Computed values

LaAu₂InGe (P4/nmm) by r2SCAN → elastic modulus c11 142 GPa, elastic modulus c12 45.9 GPa, elastic modulus c13 84.7 GPa, elastic modulus c33 134 GPa, elastic modulus c44 44.2 GPa, elastic modulus c66 32.9 GPa
Yb8Si11 (Imm2) by r2SCAN → elastic modulus c11 117 GPa, elastic modulus c12 44.2 GPa, elastic modulus c13 37.4 GPa, elastic modulus c22 135 GPa, elastic modulus c23 24.6 GPa, elastic modulus c33 134 GPa